First-principles data

When the 11 O atoms (those within 4 Å of the defect) at interstitial H (charge -1; as H on metal; nearest metals Ga at 1.6 Å, In at 2.6 Å, Ga at 2.7 Å, Zn at 2.7 Å and Ga at 2.8 Å) in amorphous 2:1:1 indium-gallium-zinc oxide is calculated with r2SCAN meta-GGA (remark: not checked against measurements; a learned potential made the glass; usually not the lowest form at this charge; without the cell's charged background, about 0.2 eV higher per unit of positive charge), the average O 1s XPS binding-energy shift (initial-state approximation, referenced to the same atoms without the defect) is -0.17 eV. When the 13 non-hydroxyl O atoms (those within 4 Å of the defect) at two interstitial H from a split H2 (charge 0; as one H on metal and a hydroxyl; the metals nearest to either H are Zn at 1.6 Å, Zn at 2.3 Å, Zn at 2.4 Å, Zn at 2.4 Å and Zn at 2.6 Å) in In-Zn-O in the amorphous phase (In:Zn at. ratio 1:3) is calculated with r2SCAN meta-GGA (remark: not checked against measurements; a learned potential made the glass), the average O 1s XPS binding-energy shift (initial-state approximation, referenced to the same atoms without the defect) is -0.05 eV. We ran r2SCAN meta-GGA on the 11 O atoms (those within 4 Å of the defect) at an O vacancy (charge 0; the missing O was bonded to 2 Ga and 1 Zn; nearest metals Ga at 1.2 Å, Ga at 1.6 Å, Zn at 2.1 Å, Zn at 2.8 Å and Ga at 3.2 Å) in Ga-Zn-O in the amorphous phase (Ga:Zn at. ratio 1:1) (remark: not checked against measurements; a learned potential made the glass) and found that its average O 1s XPS binding-energy shift (initial-state approximation, referenced to the same atoms without the defect) is -0.08 eV. When the 14 O atoms (those within 4 Å of the defect) at an O vacancy holding one H (charge +1; as H on metal; the missing O was bonded to 1 In and 2 Zn; nearest metals Zn at 1.9 Å, In at 1.9 Å, Zn at 2.4 Å, In at 3.4 Å and In at 3.5 Å) in In-Zn-O in the amorphous phase (In:Zn at. ratio 2:1) is calculated with r2SCAN meta-GGA (remark: not checked against measurements; a learned potential made the glass; without the cell's charged background, about 0.2 eV higher per unit of positive charge), the average O 1s XPS binding-energy shift (initial-state approximation, referenced to the same atoms without the defect) is 0.02 eV. When the 12 non-hydroxyl O atoms (those within 4 Å of the defect) at interstitial H (charge +1; as a hydroxyl; nearest metals In at 2.4 Å, In at 2.6 Å, In at 2.7 Å, In at 2.9 Å and In at 3.0 Å) in amorphous form of In2O3 is calculated with r2SCAN meta-GGA (remark: not checked against measurements; a learned potential made the glass; without the cell's charged background, about 0.2 eV higher per unit of positive charge), the average O 1s XPS binding-energy shift (initial-state approximation, referenced to the same atoms without the defect) is 0.09 eV. When the 14 O atoms (those within 4 Å of the defect) at an O vacancy (charge 0; the missing O was bonded to 2 Ga and 1 Zn; nearest metals Ga at 1.3 Å, Zn at 1.9 Å, Ga at 2.7 Å, Zn at 2.8 Å and In at 3.4 Å) in amorphous 2:1:2 indium-gallium-zinc oxide is calculated with r2SCAN meta-GGA (remark: not checked against measurements; a learned potential made the glass; includes a lasting rearrangement of the glass), the average O 1s XPS binding-energy shift (initial-state approximation, referenced to the same atoms without the defect) is 0.04 eV. We ran r2SCAN meta-GGA on the 13 O atoms (those within 4 Å of the defect) at an O vacancy (charge 0; the missing O was bonded to 2 Ga and 1 Zn; nearest metals Zn at 1.3 Å, Ga at 1.6 Å, Ga at 2.8 Å, Ga at 3.2 Å and Ga at 3.5 Å) in Ga-Zn-O in the amorphous phase (Ga:Zn at. ratio 2:1) (remark: not checked against measurements; a learned potential made the glass; includes a lasting rearrangement of the glass) and found that its average O 1s XPS binding-energy shift (initial-state approximation, referenced to the same atoms without the defect) is -0.03 eV. We ran r2SCAN meta-GGA on the 11 O atoms (those within 4 Å of the defect) at an O vacancy (charge 0; the missing O was bonded to 1 In, 1 Ga and 1 Zn; nearest metals Ga at 1.4 Å, Zn at 1.6 Å, In at 2.1 Å, Zn at 3.3 Å and Zn at 3.4 Å) in amorphous In-Ga-Zn oxide (In:Ga:Zn = 5:1:3) (remark: not checked against measurements; a learned potential made the glass) and found that its average O 1s XPS binding-energy shift (initial-state approximation, referenced to the same atoms without the defect) is 0.01 eV.